Calculated properties

Calculations on the (010) facet of SbScTe in Pnma (6.1 Å thin film) with DFT-PBEsol yield a vacuum work function of 4.47 eV.

With HISS, we obtain for Mg2Cd3S5 in Imm2 a calculated largest Eg near the Fermi energy of 3.204 eV and a calculated HOMO-LUMO energy gap ΔEHL of 3.204 eV.

Calculations on the point defect Ta_Ti (14-fold site) in intermetallic TiW in I4/mmm (1 out of 16) with PET-MAD-S 1.6 (machine-learned potential) yield a substitution energy E_sub of -0.01 eV.

Calculations on intermetallic SrNiCu2 in R3m with DFT-PBEsol yield a mean density of states in a window of roughly ±0.4 eV centred on EF of 0.518 states/eV per atom.

With r²SCAN+rVV10, we obtain for the (010) facet of strontium chromium manganese fluoride (SrCrMn2F8) in Cmmm (11.1 Å thin film) (remark: not the ground state) an electron affinity of 2.91 eV.

Calculations on the point defect V_Ge (q = 0) (next to 4 Nb, 1 Sc and 4 Y) in yttrium scandium niobium germanide (YScNb2Ge2) in P4mm (supercell of 24 atoms) with DFT (r2SCAN) yield a mean density of states in a window of roughly ±0.4 eV centred on EF of 0.860 states/eV per atom.

Calculations on the (100) surface of NbTe4 in P4/mcc (13.0 Å film) with AM05 yield a vacuum work function of 4.75 eV.

Calculations on a (110) slab of intermetallic PdAl (approximately 10 Å thick) with BLYP yield a mean density of states in a window of roughly ±0.2 eV centred on EF of 0.423 states/eV per atom.